Simulation summary

Ra$_4$Hg$_2$SnBi (P4/mmm, No. 123) by PBEsol -> shear elastic modulus 13 GPa, E 33 GPa
Mo$_4$RuAl$_6$B$_4$ (Immm, No. 71) by r2SCAN -> shear elastic modulus 149 GPa, E 362 GPa
GeSiB$_{23}$As$_{23}$ (P3m1, No. 156) by r2SCAN+rVV10 -> shear elastic modulus 131 GPa, E 300 GPa
ScRu2Ge2 (I4/mmm) by r2SCAN -> shear elastic modulus 49 GPa, E 134 GPa